DFT results

At the r²SCAN ΔSCF on r²SCAN+rVV10 geometries level, a Cl atom (bonded to Ti of the surface) of reacted SiMe2Cl2 (split into C2H6ClSi (on Ti) and Cl (on Ti)) on bare TiN(100) (coverage 0.86 per nm²) (remark: its lab check passed, but had no case like this; other products may be lower) shows a Cl 2p3/2 binding energy (referenced to the Fermi level, calibrated to one measured line) of 198.07 eV.
At the transition-state theory on RPBE with r²SCAN+rVV10's prefactor level, one Mn adatom on strained Ta(110) (εxx = εyy = +1.5%) (remark: not checked against measurements) shows a single-path hopping rate in the most favorable direction at 25 °C of 2.2e+06 s⁻¹, a single-path hopping rate in the most favorable direction at 100 °C of 3.7e+07 s⁻¹, a single-path hopping rate in the most favorable direction at 250 °C of 9.2e+08 s⁻¹ and a single-path hopping rate in the most favorable direction at 400 °C of 5.5e+09 s⁻¹.